Crystal	System	Theory	Remark	Result
monoclinic HfO₂	Ru at an interstitial site, net spin moment: 1 μB for charge +3, 2 μB for charge +2	HSE06	a lower electronic state was found; the spin is unsure; such values missed their lab check	relaxation energy (charge +3, from the geometry of charge +2) 1.42 eV; Huang Rhys factor (charge +3, from the geometry of charge +2) 40; effective phonon energy (charge +3, along the +3/+2 configuration coordinate) 31 meV; relaxation energy (charge +2, from the geometry of charge +3) 2.22 eV; Huang Rhys factor (charge +2, from the geometry of charge +3) 55; effective phonon energy (charge +2, along the +3/+2 configuration coordinate) 37 meV
O vacancy close to the SiO₂/GaN interface for the two polar orientations of GaN	amorphous SiO₂ on GaN(0001) (Ga face), interface no. 1, 0.7 Å from the interface into the SiO₂	HSE06	one site in one model; one charge is only metastable; this method missed its lab check	transition level above valence band of GaN (0/-1) 3.36 eV